MgZn3O4 (Cmcm)
functional: SevenNet-l3i5 (machine-learned potential)
formation energy per atom: -1.72 eV/atom

CuFeBr2I2 (P1), Te substituting for I (site 1 of 2), 1 in 8
functional: DFT-r2SCAN
net spin magnetic moment per cell: 1 μB
largest local spin magnetic moment μ_spin: 3.724 μB

MnTeMoO6 (P21212), two-dimensional (2D) nanosheet, 2 layers
functional: rVV10
remark: not the ground state
E_vac − E_CBM: 5.19 eV

YMoB4 (Pbam), In_B (site 3 of 4), 1 in 32
functional: DFT-HSE06
calculated highest occupied to lowest unoccupied eigenvalue gap: 0.000 eV